Relaxed structures from a DFT study of interstitial C near the interface of nitrided SiO2 on the polar faces of 4H-SiC

They can include metastable forms and reference structures, such as a clean host or a free molecule. Learned potentials proposed many of the starting structures, and made any amorphous part.

A periodic cell (C167H6N26O124Si244, charge -1, net moment 1 μB), relaxed in HSE06:
567
Lattice="10.6704 11.089 0 -11.524 11.089 0 -0.4669 -0.38 26.8402" pbc="T T T"
C -3.531 11.79 0.554
C 7.564 11.789 0.56
C 3.29 7.289 0.7
C 0.205 7.944 0.692
C -9.492 13.149 0.732
C 1.605 13.151 0.729
C 2.863 18.382 0.707
C -0.22 19.035 0.693
C -0.966 2.938 0.821
C -4.761 6.518 0.767
C -1.392 14.03 0.816
C -5.186 17.607 0.763
C 1.215 5.057 0.882
N -2.724 8.786 0.907
N 8.376 8.787 0.909
N -5.691 9.566 0.892
N 5.408 9.565 0.889
N -0.552 10.969 0.914
N 10.546 10.97 0.921
N -6.517 12.465 0.946
N 4.582 12.467 0.944
C 0.79 16.15 0.881
N -1.85 5.823 1.028
N -8.646 10.249 0.965
N 2.453 10.248 0.958
N -4.428 14.698 0.989
N 6.67 14.698 0.992
N -7.329 15.372 0.994
N 3.769 15.375 0.994
N -2.275 16.914 1.026
Si -6.07 7.855 1.308
Si 5.027 7.854 1.303
Si 1.993 8.549 1.343
Si -1.051 9.287 1.312
Si -3.993 10.007 1.274
Si 7.105 10.006 1.276
Si -1.792 12.223 1.323
Si 9.304 12.222 1.33
Si -1.477 20.377 1.316
Si 0.766 3.331 1.445
Si 2.947 5.516 1.442
Si -3.052 7.076 1.422
Si -6.957 10.758 1.386
Si 4.141 10.758 1.382
Si -9.946 11.413 1.381
Si 1.152 11.412 1.374
Si -4.841 12.991 1.365
Si 6.257 12.992 1.368
Si -7.762 13.677 1.385
Si 3.336 13.679 1.382
Si 0.341 14.423 1.441
Si -2.749 15.227 1.448
Si 2.521 16.608 1.444
Si -3.477 18.166 1.422
Si 1.566 19.64 1.35
Si -2.322 4.136 1.454
Si -0.161 6.248 1.483
Si -5.681 15.867 1.453
Si 5.416 15.868 1.456
Si -0.587 17.34 1.482
C -6.105 7.774 3.216
C 4.993 7.774 3.212
C 1.992 8.495 3.235
C -0.973 9.237 3.217
C -3.969 10.03 3.196
C 7.13 10.03 3.198
C -1.842 12.223 3.221
C 9.256 12.223 3.229
C 1.565 19.586 3.243
C -1.398 20.328 3.224
C 0.746 3.334 3.308
C -2.267 4.088 3.316
C 2.883 5.564 3.306
C -0.121 6.286 3.329
C -3.121 7.057 3.291
C -6.955 10.734 3.267
C 4.143 10.734 3.262
C -9.946 11.468 3.266
C 1.152 11.468 3.256
C -4.814 12.946 3.252
C 6.285 12.946 3.253
C -7.811 13.681 3.275
C 3.288 13.682 3.27
C 0.32 14.425 3.302
C -2.695 15.179 3.309
C -5.669 15.919 3.315
C 5.429 15.92 3.317
C 2.456 16.656 3.307
C -0.547 17.38 3.329
C -3.547 18.148 3.292
Si 0.299 1.605 3.899
Si 2.454 3.83 3.926
Si -0.551 4.561 3.936
Si -3.542 5.33 3.937
Si 4.582 6.065 3.918
Si 1.589 6.785 3.915
Si -1.41 7.536 3.913
Si -4.399 8.3 3.874
Si 6.697 8.3 3.874
Si -7.388 9.007 3.879
Si 3.709 9.006 3.873
Si 0.721 9.738 3.876
Si -2.26 10.487 3.853
Si 8.837 10.487 3.859
Si -5.247 11.231 3.891
Si 5.851 11.231 3.888
Si -8.237 11.959 3.906
Si 2.861 11.959 3.898
Si -0.128 12.695 3.888
Si -3.119 13.444 3.895
Si 7.979 13.442 3.905
Si -6.097 14.18 3.91
Si 5.003 14.18 3.908
Si 2.028 14.921 3.921
Si -0.979 15.653 3.927
Si -3.969 16.42 3.933
Si 4.156 17.153 3.921
Si 1.164 17.876 3.921
Si -1.836 18.628 3.918
Si 0.295 20.828 3.886
C 0.298 1.608 5.786
C 2.447 3.836 5.805
C -0.551 4.569 5.811
C -3.543 5.326 5.813
C 4.578 6.067 5.801
C 1.584 6.786 5.796
C -1.413 7.533 5.792
C -4.404 8.284 5.778
C 6.691 8.286 5.778
C -7.387 9.005 5.781
C 3.709 9.005 5.774
C 0.724 9.734 5.766
C -2.263 10.48 5.753
C 8.834 10.481 5.761
C -5.248 11.228 5.788
C 5.852 11.23 5.782
C -8.234 11.963 5.795
C 2.864 11.964 5.783
C -0.13 12.699 5.771
C -3.117 13.445 5.78
C 7.983 13.441 5.794
C -6.093 14.185 5.794
C 5.01 14.185 5.789
C 2.021 14.925 5.798
C -0.982 15.664 5.798
C -3.97 16.417 5.809
C 4.151 17.153 5.805
C 1.16 17.88 5.806
C -1.838 18.628 5.8
C 0.299 20.825 5.779
Si 0.734 3.336 6.414
Si -2.267 4.085 6.415
Si 2.874 5.566 6.421
Si -0.13 6.305 6.415
Si -3.12 7.051 6.426
Si -6.103 7.785 6.426
Si 4.991 7.788 6.427
Si 2.004 8.507 6.412
Si -0.982 9.252 6.402
Si -3.968 10 6.412
Si 7.126 10.001 6.414
Si -6.956 10.73 6.418
Si 4.146 10.733 6.407
Si -9.943 11.46 6.403
Si 1.153 11.459 6.388
Si -1.84 12.205 6.382
Si 9.26 12.199 6.401
Si 6.277 12.949 6.427
Si -4.818 12.951 6.42
Si -7.797 13.691 6.416
Si 3.308 13.691 6.404
Si 0.302 14.43 6.395
Si -2.693 15.176 6.408
Si -5.674 15.916 6.427
Si 5.423 15.913 6.433
Si 2.447 16.65 6.426
Si -0.556 17.393 6.415
Si -3.548 18.142 6.424
Si 1.581 19.602 6.427
Si -1.408 20.348 6.416
C -1.846 12.204 8.249
C -1.411 1.106 8.275
C 0.735 3.34 8.291
C -2.274 4.091 8.284
C -5.252 4.822 8.319
C 2.877 5.566 8.298
C -0.136 6.312 8.29
C -3.118 7.047 8.317
C -6.105 7.778 8.314
C 4.987 7.784 8.317
C -9.09 8.512 8.32
C 2 8.499 8.294
C -0.984 9.25 8.282
C -3.969 9.996 8.304
C 7.124 9.998 8.306
C -6.957 10.728 8.311
C 4.151 10.732 8.29
C -9.94 11.455 8.278
C 1.155 11.455 8.258
C -4.82 12.955 8.305
C 6.272 12.952 8.316
C -7.791 13.695 8.29
C 3.318 13.697 8.268
C 0.298 14.438 8.259
C -2.699 15.181 8.277
C -5.678 15.915 8.311
C 2.448 16.649 8.303
C -0.561 17.399 8.289
C -3.547 18.138 8.312
C -1.406 20.352 8.304
Si 1.609 13.198 8.83
Si -1.007 2.84 8.865
Si -3.971 3.591 8.945
Si 1.162 5.101 8.891
Si -1.831 5.807 8.938
Si 6.267 6.553 8.948
Si -2.682 8.774 8.947
Si 8.409 8.777 8.94
Si -5.675 9.496 8.95
Si 2.45 10.215 8.903
Si -11.641 10.986 8.932
Si -0.571 10.977 8.885
Si -3.537 11.722 8.934
Si 7.554 11.721 8.941
Si -6.527 12.458 8.938
Si -9.489 13.17 8.884
Si -1.428 13.929 8.861
Si -4.394 14.686 8.934
Si -7.381 15.42 8.95
Si 0.731 16.178 8.899
Si -2.259 16.897 8.931
Si -0.134 19.113 8.947
Si -4.825 6.546 8.951
Si -7.81 7.277 8.96
Si 3.281 7.286 8.966
Si 0.292 8.028 8.952
Si 5.415 9.503 8.961
Si -8.666 10.236 8.953
Si 4.558 12.454 8.956
Si 3.714 15.41 8.963
C -1.013 2.839 10.709
C 1.164 5.115 10.748
C -9.478 13.16 10.741
C 1.62 13.201 10.652
C -1.437 13.928 10.712
C -3.963 3.595 10.836
C -1.826 5.803 10.836
C -4.822 6.544 10.844
C -2.675 8.782 10.843
C 8.413 8.785 10.829
C -5.68 9.486 10.847
C 2.448 10.194 10.765
C -11.632 10.996 10.83
C -0.582 10.981 10.75
C -3.533 11.729 10.829
C 7.556 11.727 10.834
C -6.532 12.459 10.828
C -4.388 14.692 10.824
C 0.729 16.182 10.766
C -2.256 16.896 10.826
C -5.255 17.642 10.84
C -0.145 19.11 10.847
C -7.818 7.269 10.862
C 3.268 7.281 10.877
C 0.278 8.025 10.866
C 5.405 9.498 10.863
C -8.672 10.232 10.86
C 4.547 12.453 10.862
C -7.379 15.423 10.854
C 3.713 15.405 10.87
Si 0.731 3.341 11.135
Si 1.157 11.48 11.224
Si 0.308 14.398 11.178
Si -1.391 1.147 11.427
Si -2.235 4.065 11.438
Si -3.105 7.052 11.443
Si -1.799 12.235 11.435
Si -4.823 12.965 11.433
Si -2.658 15.157 11.43
Si -3.537 18.143 11.43
Si -5.242 4.818 11.483
Si 2.842 5.551 11.491
Si -0.122 6.285 11.492
Si -6.111 7.751 11.494
Si 4.977 7.764 11.503
Si -9.112 8.497 11.48
Si 1.973 8.527 11.511
Si -0.963 9.299 11.493
Si -3.971 10.006 11.457
Si 7.114 10.005 11.461
Si -6.955 10.729 11.457
Si 4.101 10.732 11.514
Si -9.934 11.487 11.494
Si 6.26 12.961 11.459
Si -7.82 13.694 11.455
Si 3.241 13.668 11.515
Si -5.66 15.917 11.475
Si 2.414 16.624 11.496
Si -0.549 17.37 11.478
Si -1.404 20.371 11.462
C 0.736 3.335 12.857
C 1.476 11.558 12.909
C 0.318 14.359 12.915
C -1.363 1.175 13.317
C -3.093 7.063 13.309
C -3.983 10.017 13.343
C 7.129 10.013 13.345
C -6.959 10.717 13.345
C -1.791 12.269 13.336
C -4.843 12.98 13.301
C 6.259 12.974 13.329
C -2.621 15.15 13.343
C -3.524 18.155 13.292
C -2.192 4.052 13.353
C -5.191 4.837 13.39
C 2.824 5.507 13.425
C -0.129 6.254 13.444
C -6.127 7.724 13.415
C 4.967 7.723 13.421
C -9.128 8.493 13.363
C 1.951 8.522 13.425
C -0.968 9.331 13.427
C 4.151 10.696 13.429
C -7.836 13.706 13.361
C 3.255 13.729 13.449
C -5.618 15.924 13.388
C 2.39 16.605 13.425
C -0.557 17.358 13.418
C -1.399 20.403 13.364
C -9.93 11.512 13.476
Si 0.36 1.843 13.874
Si -2.681 2.358 13.925
Si 2.212 3.741 13.874
Si -0.372 4.383 13.889
Si -3.439 5.33 13.918
Si -7.413 8.986 13.92
Si 8.827 10.554 13.924
Si -5.267 11.256 13.937
Si -3.116 13.453 13.905
Si 1.777 14.842 13.923
Si -0.799 15.5 13.88
Si -3.858 16.428 13.912
Si -1.844 18.68 13.94
Si 4.554 5.968 14.049
Si -1.415 7.587 13.977
Si -4.396 8.271 13.967
Si 6.7 8.27 13.964
Si 3.681 8.982 13.98
Si -2.285 10.569 13.961
Si 5.846 11.243 13.979
Si -8.189 11.983 13.991
Si -6.103 14.221 13.979
Si 4.997 14.226 14.016
Si -6.549 5.959 14.053
Si 1.56 6.726 14.098
Si -10.375 9.751 14.051
Si 2.88 11.976 14.108
Si -0.119 12.974 14.099
Si 1.136 17.831 14.071
Si 0.695 9.746 14.276
C 1.054 11.553 14.325
C 0.741 3.292 15.166
C 0.25 14.554 15.232
H -4.385 8.269 15.448
H 6.722 8.261 15.445
O -3.17 5.425 15.537
O -7.618 8.949 15.541
O -3.144 13.296 15.547
O -3.564 16.56 15.525
O -2.62 2.187 15.565
O 3.49 8.834 15.604
O 8.652 10.732 15.569
O -2.558 10.753 15.593
O -7.891 12.065 15.616
O 4.557 5.678 15.69
N -1.591 7.714 15.699
N -5.23 11.513 15.681
N 5.994 11.501 15.716
O 3.406 12.095 15.707
N -6.158 14.198 15.742
O 4.119 16.752 15.694
N -2.012 18.884 15.655
N 5.073 14.227 15.776
N 0.307 20.539 15.8
N 1.627 6.673 15.89
N 1.189 17.903 15.853
N 0.746 9.246 15.965
Si 7.605 11.836 16.193
Si -3.611 11.865 16.18
H 0.726 3.254 16.254
Si 2.156 8.293 16.35
Si -8.977 8.453 16.274
Si -6.477 12.562 16.279
Si 4.791 12.589 16.334
H 0.219 14.598 16.317
Si -2.112 6.251 16.433
Si -2.548 17.441 16.422
O -0.758 5.345 16.692
Si -6.511 15.586 16.724
Si 4.608 15.586 16.737
O -1.192 16.572 16.741
Si -1.046 19.891 16.682
Si -0.62 8.644 16.791
Si 0.596 6.135 17.197
Si 0.173 17.373 17.172
O -5.001 5.202 17.749
O -5.394 16.256 17.704
O -3.334 17.907 17.726
O -0.387 18.808 17.714
O -2.849 6.7 17.771
O -0.014 7.525 17.805
O -8.513 8.458 17.801
O 7.599 11.937 17.778
O -3.618 11.996 17.759
O -7.598 15.026 17.835
O 3.508 14.989 17.819
O -1.742 20.797 17.831
O 2.633 8.218 17.872
O -1.337 9.586 17.893
O -6.635 12.61 17.895
O 4.667 12.66 17.961
Si -4.211 6.353 18.544
Si -4.653 17.438 18.511
O 1.143 5.539 18.634
O 0.73 16.771 18.599
O -5.088 7.707 18.69
O 5.931 7.651 18.709
Si -7.534 13.679 18.745
Si 3.627 13.65 18.738
O 0.272 0.664 18.848
O -0.121 11.69 18.794
O 2.176 12.957 18.88
O -9.018 13.086 18.96
Si -1.077 10.447 19.225
Si -1.508 21.559 19.228
Si -8.62 8.872 19.339
O 2.046 10.309 19.301
O 6.043 10.316 19.289
O -5.05 10.364 19.312
Si 7.216 11.445 19.258
Si -3.888 11.499 19.257
Si 2.478 8.757 19.367
O -9.021 10.436 19.382
Si 1.339 11.75 19.499
Si -9.805 11.84 19.573
Si 5.535 8.83 19.742
Si -5.542 8.864 19.726
O 8.575 10.8 19.812
O -2.504 10.885 19.767
O -4.065 16.897 19.908
O -3.672 5.824 19.967
Si 0.673 6.307 20.029
O -7.133 8.793 19.955
O 3.95 8.769 20.025
Si 0.265 17.484 20.018
O -0.962 6.169 20.143
O 1.436 7.76 20.118
O -4.11 12.836 20.132
O 6.983 12.78 20.135
O -1.372 17.315 20.123
O 1.024 18.939 20.08
O -6.913 13.873 20.218
O 4.153 13.895 20.241
O -0.388 9.811 20.586
O -0.786 20.91 20.569
Si -2.71 16.614 20.743
O -2.192 3.856 20.833
Si -2.303 5.484 20.761
O -2.596 14.987 20.867
O -4.872 8.486 21.137
O 6.237 8.461 21.143
O 1.062 11.914 21.105
O -10.101 11.969 21.175
Si -3.19 2.676 21.327
Si -3.614 13.81 21.334
O 1.174 5.601 21.409
O 0.769 16.771 21.391
Si -6.402 13.704 21.736
Si 4.688 13.693 21.744
Si -10.878 10.691 21.832
Si 0.231 10.7 21.815
O 6.114 14.447 21.887
O -4.989 14.485 21.882
O -2.522 6.059 22.246
O -3.426 10.404 22.161
O 7.611 10.413 22.184
O -6.076 12.172 22.171
O 4.994 12.153 22.167
O -2.96 17.227 22.209
O -2.455 1.825 22.498
Si -4.449 9.212 22.496
Si 6.612 9.202 22.509
O -2.903 12.936 22.5
O -0.962 11.232 22.746
O -0.564 0.057 22.776
O -9.825 9.932 22.803
O 1.256 9.935 22.81
O -7.541 14.208 22.751
O 3.573 14.205 22.777
Si 1.283 5.757 23.006
Si -2.527 11.441 22.996
Si 8.551 11.416 23.012
Si 0.869 16.873 22.994
O -5.722 9.829 23.266
O 5.32 9.807 23.256
O -3.735 8.135 23.416
Si -3.362 6.581 23.497
O 2.327 6.904 23.452
O 7.331 8.149 23.453
Si -6.216 11.332 23.546
Si 4.86 11.32 23.546
O 1.414 15.46 23.52
Si -3.79 17.691 23.491
O 1.914 18.009 23.462
O 1.836 4.359 23.566
O -4.704 5.698 23.691
O -5.116 16.785 23.686
O -0.516 17.203 23.748
O -0.099 6.103 23.758
O -7.774 11.294 23.884
O 3.306 11.299 23.904
Si 3.193 3.655 24.043
Si 2.758 14.757 24.041
Si -9.05 10.365 24.163
Si 2.034 10.361 24.171
O -2.88 11.121 24.562
O 8.211 11.104 24.581
O -6.514 7.324 24.687
O 4.575 7.307 24.665
O 4.21 4.671 24.78
Si -5.811 5.87 24.841
Si 5.295 5.863 24.833
O -2.461 6.529 24.818
Si -8.108 7.527 24.801
Si 2.982 7.513 24.788
O 5.73 11.946 24.782
O -5.365 11.965 24.789
O 3.758 15.783 24.788
O -2.875 17.621 24.8
O 2.548 9.044 24.926
O -8.538 9.057 24.933
Si -0.975 6.043 25.114
O -10 11.232 25.131
O 1.088 11.23 25.141
O -8.862 13.62 25.079
O 2.214 13.638 25.075
Si -1.391 17.14 25.106
O -0.041 2.169 25.235
O -0.473 13.259 25.23
O -2.816 2.359 25.368
O -3.241 13.46 25.366
O -1.122 4.466 25.492
Si 7.186 11.948 25.525
Si -3.904 11.958 25.518
O -1.537 15.563 25.486
Si 1.436 1.658 25.697
Si 1.002 12.749 25.696
Si -1.357 2.908 25.846
Si -1.781 14.006 25.843
O 2.549 6.708 26.136
O -0.297 7.136 26.14
O 2.118 17.809 26.143
O -0.722 18.233 26.138
O -4.996 5.879 26.227
O -5.419 16.977 26.221
H 0.789 4.681 26.633
H 0.365 15.776 26.633
